Calculated properties

Calculations on V substituting for Ti in a sheet of HfTi2Te6 (1 in 8) with PBEsol yield a work function Φ of 4.86 eV.
With r2SCAN, we obtain for the (110) surface of VRu2Ga (Fm-3m) (8.4 Å film) a work function Φ of 4.66 eV.